| formula | functional | energy from the start [eV] |
|---|---|---|
| Si: the Si(001) surface with 2 Cl and 2 H added, structure 08d47f | PBEsol | 0.05 |